compound  system  functional  remark  result
Ru(0001) slab with an ordered (2×2) overlayer of O adatoms in threefold hcp positions (¼ monolayer)  surface O atom (bonded to 3 Ru, and to Si of the adsorbate; 0.1 Å above the adsorbate-free surface's top heavy atom) beside intact adsorbed SiI4, coverage 0.99 per nm²  r2SCAN+rVV10  at best metastable, as a reacted form is lower  bond length O-Ru 2.12 Å; bond length O-Si (to the adsorbate) 1.68 Å
wurtzite Zn₀.₆₇Mg₀.₃₃O(0001) capacitor with Zr(0001) electrodes under short-circuit boundary conditions  8 cation planes thick, ordered alloy with zigzag chains of the rarer cation, hcp Zr strained to fit the film, single domain  PBEsol with a finer k-mesh on r2SCAN+rVV10 geometries  the same calculation in r2SCAN+rVV10 missed its lab check; an interface reacted; carriers spilled into the film in r2SCAN+rVV10, so barriers and fields reflect a pinned band edge, not the interface; includes any change in the interface's bonding  change in the electron barrier on polarization switching (pointing away from the electrode minus toward it) -0.72 eV
indium phosphide (InP)  antisite In on the P sublattice (InP), charge 0, spin 1, about C3v symmetry, nucleus: In with 3 P at 2.56 to 2.57 Å and 1 In at 2.65 Å, 2.65 Å from the atom with the most spin  r2SCAN on HSE06 geometries  -  net spin on the atom (in its Voronoi cell) 0.002 electrons
unsupported (1̄11) nanosheet comprising 6 cationic layers of m-HfO₂ (P21/c)  with 2 H2O taken up on each face, doped with 2 Gd for Hf and 1 O vacancy per 44 Å² cell, dopants in the outermost cation layer  one-shot HSE06 on r2SCAN+rVV10 orbitals and geometries  the same calculation in r2SCAN+rVV10 missed its lab check  segregation energy from the film's middle (negative if favorable) -0.986 eV per Gd